| Compound | Symmetry | Method | Energy of formation [eV per atom] |
|---|---|---|---|
| Ga5Co2La | No. 71 | BLYP | -0.33 |
| SnWNbP | No. 44 | r²SCAN+D3(BJ)-ATM | -0.18 |